Q: What does GGA-PBEsol give for the (10-10) surface of MgZnSe2 in P63mc (7.1 Å film)?
A: The mean distance to the nearest neighbour is 2.411 Å, the distance between the film's outermost nuclei is 6.477 Å and the shortest distance between two atoms is 2.370 Å.

Q: What does GGA-PBEsol give for the (001) surface of rock-salt YSb in Fm-3m (12.2 Å film)?
A: The mean distance to the nearest neighbour is 3.021 Å, the distance between the film's outermost nuclei is 9.436 Å and the shortest distance between two atoms is 2.979 Å.

Task: estimate the GGA-PBE result for a (100)-oriented surface of In<sub>3</sub>Ga<sub>2</sub>PAs<sub>4</sub> in Imm2 (slab thickness = 8.4 Å).
Answer: mean distance to the nearest neighbour 2.537 Å, distance between the film's outermost nuclei 7.220 Å and shortest distance between two atoms 2.360 Å

Task: estimate the GGA-PBEsol result for the (001) surface of WMo2 in Fmmm (13.3 Å film).
Answer: mean distance to the nearest neighbour 2.664 Å, distance between the film's outermost nuclei 10.91 Å and shortest distance between two atoms 2.641 Å

Task: estimate the PBE+D3(BJ) result for a two-dimensional crystal of SnPt<sub>3</sub>S<sub>8</sub> in P-3m1 (1-layer-thick film).
Answer: mean distance to the nearest neighbour 2.413 Å, height between the outermost atoms 2.652 Å and lattice constant a 7.137 Å

Q: What does GGA-PBE give for the (100) surface of WMoGe2Si2 in C2/m (8.1 Å film)?
A: The mean distance to the nearest neighbour is 2.598 Å, the distance between the film's outermost nuclei is 6.922 Å and the shortest distance between two atoms is 2.529 Å.

Task: estimate the GGA-PBEsol result for a (11-20)-oriented surface of ScTaC<sub>2</sub> in R-3m (slab thickness = 9.5 Å).
Answer: mean distance to the nearest neighbour 2.132 Å, distance between the film's outermost nuclei 7.885 Å and shortest distance between two atoms 2.039 Å

Q: What does GGA-PBEsol give for a (100)-oriented surface of Ni<sub>2</sub>InSb in Pmn2<sub>1</sub> (slab thickness = 5.8 Å)?
A: The mean distance to the nearest neighbour is 2.529 Å, the distance between the film's outermost nuclei is 4.256 Å and the shortest distance between two atoms is 2.479 Å.

Task: estimate the GGA-PBE result for the (100) surface of TiPtSi2 in Pmn21 (7.1 Å film).
Answer: mean distance to the nearest neighbour 2.428 Å, distance between the film's outermost nuclei 5.621 Å and shortest distance between two atoms 2.373 Å

Task: estimate the r²SCAN result for the (100) surface of HfO2 in Pca21 (7.8 Å film).
Answer: mean distance to the nearest neighbour 1.987 Å, distance between the film's outermost nuclei 7.308 Å and shortest distance between two atoms 1.954 Å

Q: What does LDA give for a slab model of the (100) surface of TaTiSi<sub>2</sub> (~10 Å thick, indexed on the ordered crystal's axes, outermost Ti replaced by Zr)?
A: The mean distance to the nearest neighbour is 2.553 Å, the height between the outermost atoms is 9.154 Å and the distance from a replaced site to the nearest atom of the rest of the film is 2.634 Å.

Q: What does GGA-PBEsol give for the (11-20) surface of TaNbC2 in P-6m2 (7.6 Å film)?
A: The mean distance to the nearest neighbour is 2.131 Å, the distance between the film's outermost nuclei is 5.936 Å and the shortest distance between two atoms is 2.027 Å.